Hf3PtSe8 (C2/m), 2D form, 2-layer-thick film / HSE06+D3 / EA: 4.7 eV